Relaxed structures from a DFT study of the gas-phase insertion TiBr4 + GeH2 → Ti(GeH2Br)Br3

They can include metastable forms and fragments. Learned potentials proposed many of the starting structures.

A free molecule (4 Br, 1 Ge, 2 H and 1 Ti atoms, singlet), relaxed in ωB97X-D3(BJ):
8
pbc="F F F"
Ti 0.861 -0.356 0.581
Br 1.668 -2.449 -0.038
Br -0.435 -0.785 2.489
Br 2.314 1.339 1.233
Ge -1.21 0.413 -0.556
H -2.197 -0.508 -1.28
H -1.754 1.844 -0.495
Br 0.753 0.501 -1.933

An intermediate (4 Br, 1 Ge, 2 H and 1 Ti atoms, singlet), relaxed in ωB97X-D3(BJ):
8
pbc="F F F"
Ti 0.003 -0.598 -0.11
Br -0.367 0.665 2.161
Br 0.406 -0.612 -2.408
Br -2.013 -1.729 0.087
Br 1.773 -1.824 0.754
Ge 0.019 2.108 0.213
H -0.986 1.024 -0.54
H 1.163 0.966 -0.158
